DFT results

Calculations on gaseous GeHEt2 (name: diethylhydridogermanium) with ωB97M-V without VV10//ωB97X-D3(BJ) yield a dipole moment of 0.86 D.

With r2SCAN+rVV10, we obtain for 1,2,4-triazole adsorbed on clean Mo(110) (supercell area of 1.12 nm²) a molecular adsorption energy (negative if bound) of -2.39 eV.

Calculations on gaseous As(SiMe3)Cl2 (name: dichloro(trimethylsilyl)arsine) with binary-encounter-Bethe (BEB) theory on Hartree-Fock orbitals with an ωB97M-V threshold (remark: not checked against measurements) yield a total electron-impact ionization cross section at 10 eV of 0.301 Å², a total electron-impact ionization cross section at 12 eV of 0.804 Å², a total electron-impact ionization cross section at 15 eV of 2.92 Å², a total electron-impact ionization cross section at 20 eV of 8.11 Å², a total electron-impact ionization cross section at 30 eV of 15.2 Å² and a total electron-impact ionization cross section at 50 eV of 20.6 Å².

With HSE06 on r2SCAN geometries, we obtain for an O atom (bonded to 1 In, 1 Ga and 1 Zn; 3.14 Å from the defect) at interstitial H (charge +1; as a hydroxyl; nearest metals Zn at 2.4 Å, Ga at 2.5 Å, Ga at 2.5 Å, In at 2.6 Å and In at 3.0 Å) in a-InGaZnO4 (low density, 5.53 g/cc) (remark: such values missed their lab check; a learned potential made the glass) a quadrupole coupling C_Q of ¹⁷O of 6.04 MHz.